Crystal  Space group  Theory  Calculated E_gap (HOMO-LUMO) [eV]
PdPtS₂  Pmm2  DFT (PBEsol)  0.000